Computed values

compound & space group & functional & shortest Fe–Cl bond length [angstrom] & shortest Na–Cl bond length [angstrom] \\
\hline
Cl$_{12}$Fe$_3$Na & R3c & r2SCAN+U+rVV10 & 2.16 & 2.75 \\